DFT results

We ran LAK on r²SCAN geometries on an O atom (of a hydroxyl; neighbours In at 2.12 Å (which has 5 O), In at 2.18 Å (5 O); H at 0.978 Å; 0.98 Å from the defect) at an O vacancy holding two H (charge +2; as one H on metal and a hydroxyl; the missing O was bonded to 3 In and 1 Zn; nearest metals Zn at 1.9 Å, In at 2.2 Å, In at 2.2 Å, In at 2.7 Å and Zn at 3.3 Å) in a-In-Zn-O (cation ratio In:Zn = 1:1) (remark: such values missed their lab check; a learned potential made the glass; the structure isn't a minimum in HSE06; the sign means little, as η is near 1) and found that its ¹⁷O NMR quadrupolar coupling parameter C_Q is -5.88 MHz and its η$_{Q}$ is 0.76.